Computed values

According to r2SCAN, the P–N complex (P_N–N_i) in wurtzite GaN (charge +1, C1 symmetry, local vibrational mode: the 6th highest of 6 found about its light atoms, in a phonon gap) has a fraction of the mode's kinetic energy localized on the defect's P atom of 0.50, a modal KE fraction (N neighbour, 1.74 Å from defect P) of 0.07, a fractional contribution to the mode kinetic energy from a Ga atom in the neighbourhood of the defect of 0.07, a fraction of the mode's kinetic energy on a Ga atom 2.67 Å from the defect's P atom of 0.06, a fraction of the mode's kinetic energy on a Ga atom 2.53 Å from the defect's P atom of 0.02 and an angle between the c axis and the displacement of the defect P atom of 72 °.